{"compound": "PbGe5", "space_group": "Cm", "method": "DFT-LDA", "near-Fermi-level density of states (DOS, window half-width ≈ 0.4 eV) [states/eV per atom]": 0.130}